Computed values

| crystal | space group | case | functional | remark | result |
|---|---|---|---|---|---|
| gas-phase reaction CH3CH2OH + SiCl(OSiH3)3 → HCl + Si(OSiH3)3(OCH2CH3) | - | second reactant: a molecular model of a chloride; surface modeled: silica | transition-state theory with Eckart tunneling on r²SCAN-D4//ωB97X-D3(BJ) | not checked against measurements | log10(k∞/cm³ molecule⁻¹ s⁻¹) at 100 °C -23.5; log10(k∞/cm³ molecule⁻¹ s⁻¹) at 200 °C -22.0; log10(k∞/cm³ molecule⁻¹ s⁻¹) at 300 °C -20.9; log10(k∞/cm³ molecule⁻¹ s⁻¹) at 400 °C -20.2 |
| hexafluoroacetylacetone (enol) adsorbed on bare wurtzite ZnO(10-10) | - | coverage 0.75 × 10¹⁴ cm⁻², molecular state | ωB97M-V//r²SCAN+rVV10 | not checked against measurements; at best metastable, as a reacted form is lower in r2SCAN+rVV10 | ΔE_ads (negative means binding) -2.14 eV |
| β-Si3N4 (0001) surface without adsorbates | - | F atom (bonded to Si of the surface; one of 2 alike) of reacted XeF2 (split into Xe (on Si) and 2 × F (on Si)), at a coverage of 0.67/nm² | PBEsol ΔSCF on r²SCAN+rVV10 geometries | not checked against measurements; the surface is metastable, as it has a lower form; other products may be lower | F 1s XPS chemical shift referenced to the F atom bonded to Xe in the free XeF2 molecule -0.50 eV |
| monoclinic ZrO2 | P21/c | Mg-on-Zr substitution adjacent to a Ti-on-Zr substitution (Mg(Zr)–Ti(Zr)), lowest formation energy configuration for each q | DD-r²SCAN | the pair may not be bound; the supercell may bias an open shell's anisotropy; not checked against measurements | strain derivative of the defect formation energy, dE_f/dε, for biaxial tension in the (001) plane, q = -3, EF at the VBM -53 meV/%; slope of defect formation energy vs. tensile strain, uniaxial stress along [100], charge -3, Fermi level at the valence band edge -127 meV/% |
| CHC* on O-precovered Ru(10-15), 8.9 O nm⁻² | - | A = 1.35 nm² | RPBE//rev-vdW-DF2 | the same calculation in rev-vdW-DF2 missed its lab check on clean surfaces; the layer rearranges into a higher form than its reference, and a lower one may exist; the search may have missed a lower arrangement of the layer | ΔE_form (ref. CH4(g) and H2(g)) 3.06 eV; E_ads − E_ads(clean surface), positive if weaker 1.00 eV |
| Si(100)-(2×1):H with one H bonded to each Si of every dimer | - | band of the rock of CH3 bonded to C (mixed with the symmetric Mo-N stretch of N bonded to C and Mo; the highest in wavenumber of 5 such; one mode per cell) at the reacting site after the step Si-H* + Mo(NtBu)2(NMe2)2 → Si-Mo(NtBu)2(NMe2)* + HNMe2, simulation cell of 1.2 nm² | r²SCAN+rVV10 | not checked against measurements; the product may have lower forms | absolute IR intensity A per cell (E-field perpendicular to the surface) 0.5 km/mol |
| interstitial H near the interface of ZrO2/SiO2 on Si(001) | - | a-ZrO2 region, 1.4 Å from interface 3 (second interface of SiO2 with ZrO2), 1×O at q = +1, 2×Zr at q = -1 | HSE06 | one site in one model; one charge is only metastable; the H stays a proton, with its electrons on the stack's own atoms; not converged with the cell's size; this method missed its lab check; includes rebonding | total mass-weighted displacement, 0/-1 16.8 amu^½ Å |
| AlTi2N | P63/mmc | Ga-on-Ti substitution (Ga(Ti)) | PBEsol on r²SCAN geometries | not checked against measurements | Ga impurity formation energy, referenced to bulk Ga and bulk Ti 3.15 eV |